Calculated properties

We ran LDA on In₂GaSb₃ in #44 and found that its bulk modulus B is 49 GPa.
When InGa₂Al₃P₆ in #157 is calculated with PBE, the bulk modulus B is 76 GPa.